Formula	Symmetry	Case	Theory	Remark	Result
single Mo adatom on the Ru(0001) surface alloy with 25 at.% Pd in the outermost layer	-	-	transition-state theory on RPBE with r²SCAN+rVV10's prefactor	not checked against measurements; the added element's arrangement is assumed	rate per path of hopping in the easiest direction (25 °C) 2.6e-13 s⁻¹; rate per path of hopping in the easiest direction (100 °C) 3e-08 s⁻¹; rate per path of hopping in the easiest direction (250 °C) 0.017 s⁻¹; rate per path of hopping in the easiest direction (400 °C) 27 s⁻¹
otherwise clean Si0.25Ge0.75(001)-2×1, strained to the lattice of Si (−3.0%)	-	reaction Cl* + H* → HCl(g) (recombinative desorption) at the two atoms of one dimer (Si-Cl and Si-H), 2.36 nm² cell	RPBE//r²SCAN+rVV10	r2SCAN+rVV10 missed its lab check on barriers; one random arrangement of the alloy; the saddle may be that of another motion	activation barrier 2.23 eV; reverse barrier (from an intermediate) 1.12 eV; overall barrier (largest rise from any state to a later one, desorption included) 2.23 eV
bare Pt(111) slab	-	MoCl5 adsorbed on a full inhibitor layer of (dimethylamino)trimethylsilane (bound by SiMe3(NMe2) → SiC5H14N* + ½ H2; 1.8 per nm²), less one molecule per cell,, 1.67 nm² cell	transition-state theory on optB88-vdW//r²SCAN+rVV10	not checked against measurements; its electronic state is in doubt; with estimated vibrations	Arrhenius activation energy of molecular desorption (400 °C) 2.93 eV; log10 of the rate constant of molecular desorption in s⁻¹ (250 °C) -10.1; log10 of the rate constant of molecular desorption in s⁻¹ (400 °C) -3.7; log10 of the rate constant of molecular desorption in s⁻¹ (550 °C) 0.2
gaseous IrCp(PH3)	-	name: (cyclopentadienyl)(phosphine)iridium	binary-encounter-Bethe (BEB) theory on Hartree-Fock orbitals with an ωB97M-V threshold	not checked against measurements; Hartree-Fock's electronic state may differ from DFT's	electron-impact ionization rate coefficient (Maxwellian electrons, kT = 2 eV) 1.7e-15 m³/s; electron-impact ionization rate coefficient (Maxwellian electrons, kT = 3 eV) 8.8e-15 m³/s; electron-impact ionization rate coefficient (Maxwellian electrons, kT = 5 eV) 4.2e-14 m³/s; electron-impact ionization rate coefficient (Maxwellian electrons, kT = 10 eV) 1.8e-13 m³/s
3-atom Cu cluster on the bare α-Al2O3(0001) surface	-	unreacted with the surface	rev-vdW-DF2	the same calculation in r2SCAN+rVV10 missed its lab check; the flat form isn't level	energy of the heaped or upright form less the flat-lying form 0.24 eV
third transition state in the aqueous cleavage of the Si-Ge bond of Si(OH)3-GeH3 (a cluster model of SiGe) by water	-	3 further explicit waters, in pure water, associative path; at this point: H transfer	B3LYP-D4/C-PCM	-	Si-Ge distance (bond to the leaving group) 4.200 Å; magnitude of the imaginary frequency 714 cm-1
wurtzite AlN with Mg on 12.5% of the cation sites and Mo on 4.17% of the cation sites	-	stress-free, one quasi-random Al40Mg6Mo2N48 cell	r2SCAN meta-GGA	the same calculation in r2SCAN+rVV10 missed its lab check	electromechanical coupling kt² 9.8 %
unsupported 8-cation-layer (011) slab cleaved from ferroelectric o-Hf0.5Zr0.5O2 (Pca21)	-	polar axis c, Hf and Zr in alternate planes, 1×2 cell, with 1 × (F⁻ added on the positive face and O replaced by F on the negative face) per 75 Å² cell	LDA on r²SCAN+rVV10 geometries	not checked against measurements	energy of the crystal that it was cut from relative to the bulk monoclinic (P21/c) phase 43.3 meV per cation; vacuum level at the polarization's positive face minus that at its negative face -0.20 eV
amorphous SiO2 with 4.1 OH per nm²	-	reaction C8H11O2Si* + H2 → C8H12O2Si + H* at a full inhibitor layer of trimethoxy(phenyl)silane (bound by SiPh(OMe)3 + H* → SiC8H11O2* + CH4O; 2.1 per nm²), 1.45 nm² cell, gas at 10 Pa	transition-state theory on rev-vdW-DF2//r²SCAN+rVV10	r2SCAN+rVV10 missed its lab check on layers' densities and losses; one patch of a glass that a learned potential made; the slab has a lower form	log10 of the net rate per site in s⁻¹, ignoring competing reactions (150 °C) -27.9; log10 of the net rate per site in s⁻¹, ignoring competing reactions (250 °C) -22.1; log10 of the net rate per site in s⁻¹, ignoring competing reactions (350 °C) -18.2; log10 of the net rate per site in s⁻¹, ignoring competing reactions (450 °C) -15.4
SiHCH3 adsorbed on Co/Si-terminated CoSi2(110)	-	-	optB88-vdW//rev-vdW-DF2	the same calculation in rev-vdW-DF2 missed its lab check	formation energy (against CH4(g), SiH4(g) and H2(g)) -0.48 eV
t-tellurium	-	Se at a substitutional site (Se_Te)	HSE06 hybrid DFT	this method missed its lab check	only stable charge 0.00 e
Rh-on-Rh(111) thermal ALD (RhCp(CO)2 → NH3 → H2)	-	doses: 10 Pa for 2 s then 100 Pa for 10 s then 100 Pa for 10 s, with 5 s purges	a mean-field microkinetic model on r²SCAN+rVV10//rev-vdW-DF2 (worse than guessing on published processes)	this model missed its lab check; the model has no sink for the precursor's carbon, so any that stays limits growth; no sign that the precursor is stable; the slab's lower magnetic state isn't used; the window has gaps	highest temperature of the ALD window (scanned from 50 to 400 °C) 400 °C
gaseous Ga(acac)3⁻	-	doublet, anion of: tris(acetylacetonato)gallium	ωB97X-D3(BJ)	-	Hirshfeld charge on the Ga atom 0.61 e; least positive Hirshfeld charge on one acetylacetonato ligand -0.92 e; most positive Hirshfeld charge on one acetylacetonato ligand -0.34 e; Hirshfeld spin population on the Ga atom 0.01; lowest Hirshfeld spin population on one acetylacetonato ligand 0.00; highest Hirshfeld spin population on one acetylacetonato ligand 0.97
interstitial Sb in amorphous Si2N2O	-	charge -1, Fermi level at mid-gap, mean over cells' lowest sites	r²SCAN+rVV10 on r²SCAN geometries	not checked against measurements; a learned potential made the glass; the guest binds to a flaw of the glass in some cells; the glass settled further in some cells	solution energy (against bulk Sb) 2.57 eV; solution energy (against a free Sb atom) -0.22 eV
the reaction Al(N(CH3)2)3Cl* → Al(N(CH3)2)2Cl* + N(CH3)2* on Al-terminated θ-CuAl2(001)	-	-	r²SCAN+rVV10//rev-vdW-DF2	this method puts whole depositions too far uphill	reaction energy (each species adsorbed separately) -0.27 eV
the gas-phase dissociative ionization e⁻ + GaMeI2 → GaMeI⁺ + I + 2 e⁻	-	-	PBE0-D3(BJ)//ωB97X-D3(BJ)	not checked against measurements	thermochemical threshold energy at 0 K 9.80 eV
HfCp2Cl2 adsorbed on bare W(110)	-	coverage 0.88 per nm², intact	r²SCAN+rVV10	at best metastable, as a reacted form is lower in r2SCAN+rVV10	net Bader charge on the adsorbate -0.46 e; work function change on adsorption -1.86 eV
Aurivillius-phase strontium bismuth tantalate	Cmc21, #36	Sr-site Sb (Sb_Sr)	r2SCAN meta-GGA	-	distance from the Sb atom to its nearest neighbour, O (charge +3) 1.99 Å; displacement of the Sb atom from the lattice site (charge +3) 0.66 Å; distance from the Sb atom to its nearest neighbour, O (charge +1) 2.05 Å; displacement of the Sb atom from the lattice site (charge +1) 0.54 Å
the reaction CCN* → C2* + N* on Si-terminated TaSi2(10-12)	-	-	r²SCAN+rVV10//rev-vdW-DF2	not checked against measurements; the surface itself rearranges	reaction energy (each species adsorbed separately) -0.17 eV
gas-phase dissociation SiH3(OPh)⁺ → SiH3 + OPh⁺	-	-	ωB97M-V//ωB97X-D3(BJ)	not checked against measurements	dissociation energy at 0 K 4.31 eV
the aqueous cleavage of the Si-O bond of Si(OSiH3)2(CH3)-OSiH3 (a cluster model of a low-k organosilicate) by acid hydrolysis with H3O⁺	-	3 further explicit waters, etchant at 1 mol/L, associative path	ωB97M-V/SMD//B3LYP-D4	this method missed its lab check; the change with temperature is unreliable; probably too high, as the hydronium must stay beside the bond	Gibbs energy barrier at 80 °C (largest rise from the reactants or any minimum reached first) 107.5 kJ/mol; log10 of the Eyring rate per bond in s⁻¹ (80 °C, 1 mol/L of etchant) -3.0; Gibbs energy barrier at 160 °C (largest rise from the reactants or any minimum reached first) 123.7 kJ/mol; log10 of the Eyring rate per bond in s⁻¹ (160 °C, 1 mol/L of etchant) -2.0
gas-phase oxidative addition MoCp2 + SiH2Cl2 → MoH(SiHCl2)Cp2	-	-	r²SCAN-D4//ωB97X-D3(BJ)	the same calculation in ωB97M-V missed its lab check on transition metals' reaction enthalpies	reaction enthalpy at 298 K -180.2 kJ/mol
polar orthorhombic HfO2 (space group 29) with a cation-site Si fraction of 6.25%	-	(111) film at 0% biaxial strain, one quasi-random Hf30Si2O64 cell, uniform polarization reversal with the polar and spacer layers swapping roles	r²SCAN+rVV10	not checked against measurements; another path to the same state is lower	switching barrier 40.0 meV per formula unit
amorphous indium gallium zinc oxide with an atomic ratio of In:Ga:Zn = 1:1:2	-	In atom (bonded to 6 O; 3.74 Å from the defect) at an O vacancy (charge +2; the missing O was bonded to 1 In, 1 Ga and 2 Zn; nearest metals Zn at 1.7 Å, In at 2.3 Å, Ga at 2.5 Å, Zn at 3.1 Å and Zn at 3.3 Å)	r2SCAN meta-GGA	not checked against measurements; a learned potential made the glass; includes a lasting rearrangement of the glass; without the cell's charged background, about 0.2 eV higher per unit of positive charge; with the core hole its sign may differ	initial-state In 1s binding-energy shift (relative to its element's mean in the defect-free film) 0.20 eV; initial-state In 1s binding-energy shift (relative to the same atom without the defect) 0.37 eV